DFT results

Task: estimate the MGGAC result for a neutral Mo vacancy (next to 11 Al and 1 Ti) in TiMo2Al8 [Cm] (33-atom cell).
Answer: average DOS within approximately ±0.4 eV of the Fermi level 0.365 states/eV per atom

Q: What does HISS give for a Fe(Pd) center in CdI2-type PdTe2 (1-in-9 replacement)?
A: The average DOS within approximately ±0.4 eV of the Fermi level is 0.303 states/eV per atom.

Q: What does r²SCAN+rVV10 give for MoFePt14 [P4/mmm]?
A: The average DOS within approximately ±0.4 eV of the Fermi level is 0.967 states/eV per atom, the degree of spin polarisation around EF is -0.20 % and the max. atomic spin moment ms is 3.606 Bohr magnetons.

Q: What does BLYP give for BaIr2O6 [P-31m]?
A: The average DOS within approximately ±0.4 eV of the Fermi level is 0.601 states/eV per atom.

Q: What does BEEF-vdW give for CuCrO4 [Cmcm, no. 63]?
A: The average DOS within approximately ±0.4 eV of the Fermi level is 0.394 states/eV per atom, the degree of spin polarisation around EF is -57.87 % and the max. atomic spin moment ms is 0.575 Bohr magnetons.

Task: estimate the r²SCAN result for Mg6ZnAl [P3m1, no. 156].
Answer: average DOS within approximately ±0.4 eV of the Fermi level 0.365 states/eV per atom

Q: What does TM give for Ba2IrPt3Ge4 [P-4m2]?
A: The average DOS within approximately ±0.4 eV of the Fermi level is 0.560 states/eV per atom.

Q: What does LDA give for a Cu(Ir) center in Zr3Ir [C2, no. 5] (1-in-8 replacement)?
A: The average DOS within approximately ±0.4 eV of the Fermi level is 1.170 states/eV per atom.